Calculated properties

When rhombohedral Sr2OS (space group R-3m, No. 166) is calculated with PBEsol, the average electron effective mass is 0.44 m_e.

When Fe2Co3Ni3 (space group P4mm) is calculated with LDA (remark: doubtful: it includes the strain energy of another functional's geometry), the ΔH_f is -0.02 eV per atom.